When a N vacancy adjacent to a H interstitial defect ($\mathrm{V_{N}}$–$\mathrm{H_{i}}$) in β-silicon nitride (P6$_{3}$/m) (charge +1, spin 1/2, on the N site with 3 Si at a mean 1.73 Å, about Cs symmetry, nucleus: Si with 3 N at 1.69 to 1.71 Å, 3.1 Å from the atom with the most spin) is calculated with HSE06 (remark: this charge is never the stable one), the local spin population from Voronoi analysis is 0.160 electrons, the s contribution to the site's PAW-sphere spin magnetisation is 0.024 electrons, the p contribution to the site's PAW-sphere spin magnetisation is 0.052 electrons and the N$_{d}$↑ − N$_{d}$↓ in the atom's PAW sphere is 0.010 electrons.

When a Sc interstitial defect ($\mathrm{Sc_{i}}$) in silicon (charge +1, spin 1, about C3v symmetry, nucleus: Si with 4 Si at 2.32 to 2.49 Å and 1 Sc at 2.51 Å, 2.51 Å from the atom with the most spin, mean of 3 alike) is calculated with HSE06 (remark: the ground state is unsure), the local spin population from Voronoi analysis is 0.044 electrons, the s contribution to the site's PAW-sphere spin magnetisation is 0.005 electrons, the p contribution to the site's PAW-sphere spin magnetisation is -0.004 electrons and the N$_{d}$↑ − N$_{d}$↓ in the atom's PAW sphere is 0.009 electrons.

When a B-on-Si substitution adjacent to an O-on-C substitution ($\mathrm{B_{Si}}$–$\mathrm{O_{C}}$) in 4H-silicon carbide (4H polytype, charge 0, spin 1/2, on the hexagonal site of C and the quasi-cubic site of Si, about Cs symmetry, nucleus: Si with 1 O at 1.85 Å and 3 C at 1.85 to 1.86 Å, 3.6 Å from the atom with the most spin, mean of 2 alike) is calculated with r²SCAN on HSE06 geometries, the local spin population from Voronoi analysis is 0.034 electrons.

We ran r²SCAN on HSE06 geometries on a Cr-on-Si substitution ($\mathrm{Cr_{Si}}$) in quartz (silicon dioxide) (P3$_{2}$21) (charge -2, spin 2, about C2 symmetry, nucleus: Si with 4 O at 1.56 to 1.65 Å, 3.11 Å from the atom with the most spin, mean of 2 alike) and found that its local spin population from Voronoi analysis is 0.006 electrons.